Simulation summary

wurtzite ZnO with Mg on 50% of the cation sites, (0001) film at +3% biaxial strain, one quasi-random Zn24Mg24O48 cell / DFT-PBEsol (remark: not checked against measurements) / open-circuit LA velocity along c, v$_L$^D: 6.02 km/s
La-substituted wurtzite Al$_{0.75}$Sc$_{0.25}$N (8.33% cation-site substitution), stress-free, one quasi-random Al32Sc12La4N48 cell / DFT (r2SCAN) / open-circuit LA velocity along c, v$_L$^D: 8.45 km/s
wurtzite AlN doped with In (8.33% of all cation sites), with the dopants filling adjacent c-planes in sequence, stress-free, Al44In4N48 cell / hybrid DFT (HSE06) / open-circuit LA velocity along c, v$_L$^D: 10.32 km/s
Mg-W co-doped wurtzite AlN with 25% Mg and 8.33% W on the cation sites, stress-free, one quasi-random Al32Mg12W4N48 cell / DFT-PBEsol (remark: the gap is narrow, which makes responses unsure) / open-circuit LA velocity along c, v$_L$^D: 8.10 km/s
wurtzite AlN with Lu on 8.33% of the cation sites, (0001) film at +1% biaxial strain, one quasi-random Al44Lu4N48 cell / r²SCAN+rVV10 (remark: not checked against measurements) / open-circuit LA velocity along c, v$_L$^D: 9.25 km/s
wurtzite ZnO with In on 12.5% of the cation sites and compensating vacancies on 6.25% of the cation sites, stress-free, one quasi-random Zn39In6O48 cell / DFT (LDA) (remark: not checked against measurements; the gap is narrow, which makes responses unsure) / open-circuit LA velocity along c, v$_L$^D: 5.53 km/s
Ca-Sn co-doped wurtzite AlN with 16.7% Ca and 16.7% Sn on the cation sites, stress-free, one quasi-random Al32Ca8Sn8N48 cell / DFT (LDA) / open-circuit LA velocity along c, v$_L$^D: 8.31 km/s
wurtzite AlN with Sc on 25% of the cation sites, (0001) film at -1% biaxial strain, one quasi-random Al36Sc12N48 cell / DFT-PBEsol (remark: not checked against measurements) / open-circuit LA velocity along c, v$_L$^D: 9.24 km/s
wurtzite AlN with Be on 12.5% of the cation sites and Ti on 12.5% of the cation sites, stress-free, one quasi-random Al36Be6Ti6N48 cell / DFT (LDA) / open-circuit LA velocity along c, v$_L$^D: 9.68 km/s
Si-doped wurtzite Al$_{0.75}$Sc$_{0.25}$N with Si on 6.25% of cation sites and charge-compensating vacancies on 2.08% of cation sites, (0001) film at 0% biaxial strain, one quasi-random Al32Sc12Si3N48 cell / DFT (r2SCAN) (remark: not checked against measurements) / open-circuit LA velocity along c, v$_L$^D: 9.26 km/s
B4-type AlN with 33.3% of its cation sites occupied by Sc, columnar dopant ordering along the c axis, stress-free, Al32Sc16N48 cell / hybrid DFT (HSE06) / open-circuit LA velocity along c, v$_L$^D: 9.06 km/s
Sc-substituted wurtzite GaN (58.3% cation-site substitution), stress-free, one quasi-random Sc28Ga20N48 cell / DFT (r2SCAN) (remark: not checked against measurements) / open-circuit LA velocity along c, v$_L$^D: 6.49 km/s